Calculated properties

| Formula | System | Theory | Remark | Dilation across the domain wall [pm] |
|---|---|---|---|---|
| (11$\bar{2}$0) 180° domain wall in wurtzite GaN | IDB with armchair geometry | r2SCAN+rVV10 | this method missed its lab check | 6 |